DFT results

According to r2SCAN+rVV10, a gain peak (mostly the symmetric Ge-H stretch of GeH3 bonded to Si) in the infrared difference spectrum (after less before, reacting groups only, field normal to the surface, 20 cm-1 line width) of the step GeH4(g) → GeH3* + H* (at two bonded surface atoms (bare Si and bare Si)) on otherwise hydrogen-covered silicon (110) face (supercell cross-section 1.3 nm²) (remark: the product may have lower forms) has a wave number (harmonic) of 2113 1/cm.
At the rev-vdW-DF2 level, the band of the O-H stretch of OH bonded to Hf (one mode per cell) at the reacting site after the step O-HfCl3* + H2O → O-HfCl2(OH)* + HCl (earlier: HfCl4 binds at O-H and loses Cl as HCl) on α-cristobalite SiO2(101) slab bearing 4.9 single silanols (≡Si-OH) per square nanometer of surface (supercell cross-section 1.6 nm²) (remark: such values missed their lab check in r2SCAN+rVV10; the product may have lower forms) shows a wave number (harmonic) of 3683 1/cm.
At the r²SCAN level, an In dopant on a Hf site adjacent to a N dopant on an O site (In_Hf–N_O) in monoclinic hafnium oxide (charge +1, at a 3-fold site of O, C1 symmetry, local vibrational mode: the only one, mainly a stretch of O-N) (remark: its lab check passed, but had no case like this) shows a wave number within the harmonic approximation of 963 1/cm, a harmonic vibrational frequency with the defect's ¹⁴N replaced by ¹⁵N of 945 1/cm and an ω_harm (¹⁶O→¹⁸O, one O at 1.41 Å from defect N) of 939 1/cm.
At the RPBE at r2SCAN's lattice level, O at an interstitial site (O_i) in β-silicon nitride (charge +1, C1 symmetry, local vibrational mode: the only one, mainly a stretch of N-O) shows a wave number within the harmonic approximation of 1224 1/cm.
At the PBEsol at r2SCAN's lattice level, Si on the C site adjacent to a C self-interstitial (Si_C–C_i) in 4H-silicon carbide (4H polytype, charge 0, C1 symmetry, local vibrational mode: the highest of 3, mainly a stretch of C-C) shows a wave number within the harmonic approximation of 1243 1/cm.
At the rev-vdW-DF2 level, the band of the O-H stretch of hydrogen-bonded OH bonded to two Al (the lower in wavenumber of 2 such; one mode per cell) at the reacting site after the step O-H* + SiMe3(NMe2) → O-SiMe3* + HNMe2 on hydroxylated α-Al2O3(0001), with 15.3 bridging OH per nm² (1.4 nm² cell) (remark: such values missed their lab check in r2SCAN+rVV10; the product may have lower forms) shows a wave number (harmonic) of 3547 1/cm.
According to ωB97X-D3(BJ), gaseous TiI3⁻ (triplet, anion of: titanium triiodide) has a harmonic normal-mode frequency no. 1 of 6 counted from the lowest of 35 1/cm, a harmonic normal-mode frequency no. 2 of 6 counted from the lowest of 40 1/cm, a harmonic normal-mode frequency no. 3 of 6 counted from the lowest of 62 1/cm, a harmonic normal-mode frequency no. 4 of 6 counted from the lowest of 130 1/cm, a harmonic normal-mode frequency no. 5 of 6 counted from the lowest of 271 1/cm and a harmonic normal-mode frequency no. 6 of 6 counted from the lowest of 291 1/cm.
According to PBEsol, the band of the Al-N stretch of NH2 bonded to Al (mixed with the motion of the slab's own bonds; 2 modes per cell) at the reacting site before the step N-H* + Hf(NEtMe)4 → N-Hf(NEtMe)3* + HNEtMe on AlN(10-10) with 1 ML NH2 atop surface Al and 1 ML H atop surface N (one per site) (supercell cross-section 0.9 nm²) has an intensity-weighted centroid of the harmonic frequencies of 693 1/cm.
According to RPBE at r2SCAN's lattice, a Ge dopant on a Ga site adjacent to H at an interstitial site (Ge_Ga–H_i) in beta-gallium oxide [C2/m] (charge 0, at a 4-fold site of Ga, C1 symmetry, local vibrational mode: the 2nd highest of 3, mainly a stretch of Ga-H) has a wave number within the harmonic approximation of 1348 1/cm.